crystal & symmetry & case & method & remark & specific surface energy [J/m^2] & measured \\
\hline
LaNi2SiGe & I4mm & (110) surface, 4.1 Å film & r2SCAN & doubtful: it includes the strain energy of another functional's geometry & 1.4 & - \\
BiSeI & Pnma & (010) surface, 8.4 Å film & MACE-MPA-0 (machine-learned potential) & - & 0.2 & - \\
Li$_4$NiPdAs$_4$ & C2/m & (100) surface plane, film thickness 6.3 Å & r2SCAN & doubtful: it includes the strain energy of another functional's geometry & 0.3 & - \\
VSe & P63/mmc & (10-10) surface, 15.8 Å film & PBEsol & - & 0.8 & - \\
TiAl3-type VPd$_3$ & - & (100) surface plane, film thickness 5.7 Å & WC & - & 2.3 & - \\
Hf$_4$CN & Cmmm & (010) surface plane, film thickness 3.8 Å & PBE & doubtful: it includes the strain energy of another functional's geometry & 2.1 & - \\
SnGeN$_2$ & Ima2 & (010) surface plane, film thickness 3.8 Å & PBEsol & - & 1.2 & - \\
zinc-blende gallium arsenide & F$\bar{4}$3m & (110) surface plane, film thickness 4.0 Å & AM05 & - & 0.5 & surface energy = 0.76 J/m² (single crystal, (110) face, double cantilever beam) \\